r²SCAN gives VCr2Si6 (#139) a formation energy per atom of -0.30 eV/atom.
r²SCAN predicts that Ca5Fe3O10 (#123) has a formation energy per atom of -2.52 eV/atom.
r²SCAN gives HfZrTi4 (#156) a formation energy per atom of 0.02 eV/atom.
r²SCAN+rVV10 predicts that NaCdSb (#216) has a formation energy per atom of -0.36 eV/atom.
r²SCAN gives Cu2GeO4 (#12) a formation energy per atom of -1.10 eV/atom.
GGA-PBE gives CsCu2NbS4 (#40) a formation energy per atom of -0.90 eV/atom.
HSEsol gives Cs3AsS3 (P213) a formation energy per atom of -1.06 eV/atom.
r²SCAN+rVV10 predicts that ZrTiCl6 (#5) has a formation energy per atom of -2.08 eV/atom.
r²SCAN+rVV10 predicts that Re(PO4)F (#2) has a formation energy per atom of -2.05 eV/atom.
r²SCAN gives Ca3NiMn6O16 (Cm) a formation energy per atom of -2.31 eV/atom.
r²SCAN+D4 gives SiHF3 (#14) a formation energy per atom of -2.55 eV/atom.
r²SCAN predicts that Fe2RhIrAl (#107) has a formation energy per atom of -0.55 eV/atom.
GGA-PBE predicts that WOCl3 (#12) has a formation energy per atom of -1.16 eV/atom. Experimentally, WOCl3 (phase not stated) has a formation enthalpy of -694.1 kJ/mol, or -1.439 eV/atom (single crystal).
r²SCAN+rVV10 gives BaPtSb (#194) a formation energy per atom of -1.06 eV/atom.
r²SCAN gives V2Fe4AlSi (#166) (spin-unpolarized) a formation energy per atom of -0.27 eV/atom.
r²SCAN predicts that Mn2Co2IrSb (#164) has a formation energy per atom of -0.22 eV/atom.
r²SCAN predicts that Ca2PtGe3 (#191) has a formation energy per atom of -0.82 eV/atom.
r²SCAN+rVV10 gives Na2CaSe2 (#60) a formation energy per atom of -1.54 eV/atom.
r²SCANh predicts that CaPbO3 (Pnma) has a formation energy per atom of -1.93 eV/atom.
r²SCAN+rVV10 gives CuAlSiTe4 (#82) a formation energy per atom of -0.24 eV/atom.
r²SCAN predicts that MnOsIrGa (#216) has a formation energy per atom of -0.29 eV/atom.
r²SCAN predicts that Cs2ZrSb2 (#72) has a formation energy per atom of -0.70 eV/atom.
HSEsol gives TlBSe3 (#9) a formation energy per atom of -0.28 eV/atom.
r²SCAN predicts that EuBe3Al2O7 (Cm) has a formation energy per atom of -3.09 eV/atom.